DFT results

According to PBE0-D3(BJ)//ωB97X-D3(BJ), gaseous Ir(CO)(NH3) (name: ammine(carbonyl)iridium) (remark: not checked against measurements) has an IE_v of 7.49 eV and an adiabatic ionization energy of 7.46 eV.